Computed values

## Mn4Ni3Pd (I4/mmm)
PBEsol results
net spin moment: 2.16 μB per atom

## BiPdGd, (110) slab, t ≈ 12 Å, outermost Gd atoms replaced with La
r²SCAN results
net spin moment: 1.41 μB per atom

## IrKF6 (R-3m)
PBEsol results
net spin moment: 0.25 μB per atom

## Ru2SrBaO6 (I-42m)
r²SCAN results
net spin moment: 0.41 μB per atom

## Pt2Fe2V, (001) slab, thickness ≈ 8 Å, indexed as {110} in the underlying tetragonal cell
r²SCAN results
remark: doubtful
net spin moment: 0.89 μB per atom

## Fe3Mn (P63/mmc), (0001) surface plane, 9.7-Å-thick slab
HSE06 results
net spin moment: 3.29 μB per atom

## BiMnSe2Br, (001) slab, t ≈ 13 Å, outermost Bi atoms replaced with As
LDA results
net spin moment: 0.96 μB per atom

## Ni3Pt2Co (P3m1), (11-20) surface plane, 3.9-Å-thick slab
r²SCAN results
net spin moment: 0.95 μB per atom

## PdCo3 (P-6m2)
r²SCAN results
net spin moment: 1.45 μB per atom

## CuAsF5 (C2/c), isolated sheet, 1 layer thick
rVV10 results
remark: not the ground state
net spin moment: 0.14 μB per atom

## NiVSi (Pnma), (010) surface plane, 3.5-Å-thick slab
PBEsol results
net spin moment: 0.31 μB per atom

## NiPd5 (P4/mmm)
LDA results
net spin moment: 0.37 μB per atom